DFT results

With PW91, we obtain for a neutral Zn vacancy (site 2 of 2) in 4H-ZnS (P63mc) (32-atom cell) (remark: doubtful: the moment doesn't fit the electron count, so bands are partly filled on this k-mesh) a total spin moment ms of the cell of 0.638 μ_B and a maximum site-projected spin moment of 0.067 μ_B.
Calculations on a neutral vacant Zr site (site 1 of 2) in tetragonal HfZr3O8 (P-42m) (24-atom cell) with PBEsol yield a total spin moment ms of the cell of 4 μ_B and a maximum site-projected spin moment of 0.612 μ_B.
With PBEsol, we obtain for NiRu3Al4 (Im-3m) (remark: doubtful) an electronic DOS in a window of about ±0.4 eV centered on the Fermi energy of 0.531 states/eV per atom.
With PBE+D3(BJ), we obtain for a neutral S vacancy (next to 3 Nb) in NbMoS4 (P-6m2) (24-atom cell, from the pure elements) an E_f of 2.81 eV.
With r2SCAN, we obtain for monoclinic Ge5Sn2C5 (Pm) a cell volume per atom of 15.8 Å³ per atom.
Calculations on the (110) surface plane of tetragonal FeCo3 (P4/mmm) (7.1 Å film) with PBE yield a mean nearest-neighbor separation of 2.457 Å, a film thickness t from the outermost nuclear positions of 5.383 Å and a shortest interatomic distance d_min of 2.433 Å.
Calculations on monoclinic SrPbS2O6 (Pm) with LAK yield a conduction-band effective mass of 1.11 m_e.
Calculations on the (110) surface plane of tetragonal Fe2Ni (I4/mmm) (7.0 Å film) with PBE yield a net spin moment of 2.02 μ_B/atom.
Calculations on P substituting for Te (next to 3 Ge and 3 Sb) in GeBi2Sb2Te7 (P-3m1) (1 in 21) with LDA yield a substitutional energy of 0.93 eV.
With PBEsol, we obtain for trigonal Cd4S3Te (P3m1) a unit cell dimension a of 4.235 Å and a lattice parameter c of 13.89 Å.
Calculations on the (010) surface of GaAlN2 (Cm) (6.3 Å film) with HSE06@PBE yield a theoretical minimum direct energy gap of 3.597 eV.
With PBEsol+D3, we obtain for rhombohedral SiGe5N8 (R-3m) (remark: doubtful: it includes the strain energy of another functional's geometry) a ΔE_mix vs. Fd-3m Ge3N4 and Fd-3m Si3N4 of 1.212 meV/atom.